* Sn2Mo2S7Se in P3m1: r²SCAN theoretical energy band gap 0.0 eV
* tetragonal SrCeAlO4 in I4mm, No. 107: PET-OMat-S (machine-learned potential) minimum optical phonon frequency ω_min at the Γ point (imaginary modes negative) 113.0 1/cm